crystal  space group  case  functional  remark  result
half-Heusler MgPtSb  F-43m  -  PBEsol + Boltzmann transport with electron-phonon scattering  the same calculation in r2SCAN missed its lab check  phonon-limited electrical resistivity at 295 K 11.8 uOhm cm; EMFP at 295 K (ρλ product / phonon-limited resistivity) 9.69 nm
amorphous phase of In-Ga-Zn-O with 1:2:1 cation stoichiometry  -  Ga atom (neighbours O at 1.82, 1.84, 1.85 and 1.90 Å; nearest metal Zn at 3.17 Å; 4.66 Å from the defect) at an O vacancy (charge +1; the missing O was bonded to 2 Ga and 1 Zn; nearest metals Zn at 1.8 Å, Ga at 1.8 Å, Ga at 2.9 Å, Ga at 3.2 Å and Ga at 3.2 Å)  HSE06 on r²SCAN geometries  not checked against measurements; a learned potential made the glass; this method's Ga and In couplings were 30 to 70% too small in two measured radicals; the isotropic part lacks core polarization; this form is never the stable one in HSE06  Fermi contact term of the ⁶⁹Ga nucleus 29.8 MHz; smallest-magnitude principal component of the ⁶⁹Ga HFC tensor 27.6 MHz; principal value of A(⁶⁹Ga) with the second-largest magnitude 27.9 MHz; principal ⁶⁹Ga HFCC (largest in magnitude) 33.9 MHz
AlH₂I on Al/Ni-terminated NiAl(110)  -  -  RPBE//rev-vdW-DF2  the same calculation in rev-vdW-DF2 missed its lab check on binding energies  harmonic free energy of adsorption at 10 Pa and 200 °C -0.12 eV; harmonic free energy of adsorption at 10 Pa and 300 °C 0.15 eV; harmonic free energy of adsorption at 10 Pa and 400 °C 0.41 eV
one N atom replacing one O atom in amorphous In-Ga-Zn oxide (In:Ga:Zn atomic ratio 4:2:3)  -  q = 0, N bound to In (2.12 Å), In (2.15 Å) and In (2.20 Å)  r²SCAN  a learned potential made the glass  Bader charge q_Bader of that N -1.13 e